{"formula": "MnRuH₂", "sg": "R3̄m, No. 166", "xc": "r²SCAN", "total magnetic moment per atom [μB per atom]": 0.0}
{"formula": "Ti₂WC₃", "sg": "Immm, No. 71", "xc": "r²SCAN", "total magnetic moment per atom [μB per atom]": 0.0}
{"formula": "LiSbF₆", "sg": "R3̄, No. 148", "xc": "r2SCAN+rVV10", "formation energy per atom [eV/atom]": -2.8}
{"formula": "BaReO₃", "sg": "C2/m, No. 12", "xc": "r²SCAN", "volume per atom [Å³ per atom]": 17}
{"formula": "ordered Rb₀.₅K₀.₅C", "sg": "Pnma, No. 62", "xc": "r²SCAN", "volume per atom [Å³ per atom]": 25}
{"formula": "MgAl₂Te₂Cl₂", "sg": "P3m1, No. 156", "xc": "r2SCAN+rVV10", "total magnetic moment per atom [μB per atom]": 0.0}
{"formula": "AgCr₂Te₃I", "sg": "Ima2, No. 46", "xc": "r²SCAN", "theoretical band gap E_g [eV]": 0.1}
{"formula": "Y₂CuO₄", "sg": "Cmce, No. 64", "xc": "r²SCAN", "volume per atom [Å³ per atom]": 12}